| crystal | system | functional | remark | binding energy (positive if bound) relative to a free O atom (charge +1 before and after) [eV] | binding energy (positive if bound) relative to a free O atom (charge 0 before and after) [eV] | binding energy (positive if bound) relative to a free O atom (charge -1 before and after) [eV] | binding energy (positive if bound) relative to a free O atom (Fermi level at the VBM of InP) [eV] | binding energy (positive if bound) relative to a free O atom (Fermi level at mid-gap of InP) [eV] | binding energy (positive if bound) relative to a free O atom (Fermi level at the CBM of InP) [eV] |
|---|---|---|---|---|---|---|---|---|---|
| P-site vacancy with O added, near the interface of Al$_2$O$_3$ on InP(001) terminated by In | 2.0 Å below interface 1 on the InP side, top Al$_2$O$_3$/cation-terminated InP(001) interface | DFT-HSE06 | one site in one model; includes a wider rearrangement of the stack; not checked against measurements | 5.32 | 5.20 | 5.67 | 5.32 | 5.32 | 5.67 |